Computed values

| Compound | System | Functional | Remark | Isotropic Sn-119 hyperfine coupling of the atom with the most spin (charge state +1) [MHz] |
|---|---|---|---|---|
| Sn on Ga's site with added H near the interface of amorphous Al2O3 on β-Ga2O3(-201) | 0.5 Å into β-Ga2O3 from interface 1 | HSE06 hybrid DFT | one site in one model; this method missed its lab check | -16951.4 |